DFT results

## TiIrAu (C2/m), Ni substituting for Ir, 1 in 12
DFT (r2SCAN) results
a-axis lattice constant: 9.551 Å
length of lattice vector b: 2.978 Å
lattice constant c: 7.153 Å
⟨d⟩ from the doped site to its 12 NNs: 2.765 Å
volume change per atom: -0.503 %

## PtNi3Al6 (P3m1), (11-20) surface, 6.1 Å film
HISS results
remark: doubtful
electronic density of states near the Fermi level (within about 0.2 eV): 0.351 states/eV per atom